a-Ti17.6W11.8O70.6 by DFT (r2SCAN) (remark: a learned potential made the glass) => static dielectric constant 19.4
a-Si33.5Mg3.7O47.1N15.7 by DFT (r2SCAN) (remark: a learned potential made the glass) => static dielectric constant 5.37
a-Ta24.9Mg3.6Hf1.8O69.6 by r²SCAN+rVV10 (remark: a learned potential made the glass) => density ρ 7.159 g/cm³, modulus of elasticity 90.1 GPa, average cation coordination number 5.57, mean bond length 1.976 Å, formation energy relative to the pure elements -3.07 eV per atom
amorphous Si20Se60Te20 by hybrid DFT (HSE06) (remark: a learned potential made the glass) => calculated bandgap without tail states 2.20 eV
amorphous Si86Sr8Al6 oxide by r²SCAN+rVV10 (remark: a learned potential made the glass) => density ρ 2.549 g/cm³, modulus of elasticity 67.7 GPa, average cation coordination number 4.18, mean bond length 1.757 Å, formation energy relative to the pure elements -3.01 eV per atom
a-Zn29.4In13.8Ga2.8O54.1 by r²SCAN with HSE06's shift (remark: a learned potential made the glass) => RI at 633 nm 2.112
a-GeSiS (atomic ratio Ge:Si:S = 10:5:85) by r²SCAN with HSE06's shift (remark: a learned potential made the glass) => RI at 1550 nm 2.029
amorphous Al47Ta33La20 oxide by DFT (r2SCAN) (remark: a learned potential made the glass) => static dielectric constant 14.6
a-Si21.2Sr8.4Y7.6Ca2.8O49.8N10.2 by DFT (r2SCAN) (remark: a learned potential made the glass) => static dielectric constant 10.8
a-GeAsSe (atomic ratio Ge:As:Se = 13:42:45) by r²SCAN with HSE06's shift (remark: a learned potential made the glass; this method failed a lab check: Tauc gap, between like materials) => calculated band gap energy by the Tauc method 1.31 eV
a-In23.8Mg9Ga4.1Sn4.1O59 by DFT (r2SCAN) (remark: a learned potential made the glass) => static dielectric constant 14.6
amorphous Ta80Y14Al6 oxide by r²SCAN+rVV10 (remark: a learned potential made the glass) => density ρ 7.192 g/cm³, modulus of elasticity 91.3 GPa, average cation coordination number 5.74, mean bond length 2.011 Å, formation energy relative to the pure elements -3.14 eV per atom